First-principles data

| formula | space group | system | functional | result |
|---|---|---|---|---|
| GaIn₃Sb₄ | #38 | +3.6% uniaxial strain along [010], other dimensions held | r²SCAN | elastic strain energy 10.83 meV per atom; uniaxial stress σ (positive in tension) 2.753 GPa |
| Mg₂ZnO₃ | #71 | +2% biaxial strain in the (010) plane | revPBE | elastic strain energy 6.239 meV per atom; average in-plane stress (tensile positive) 4.819 GPa |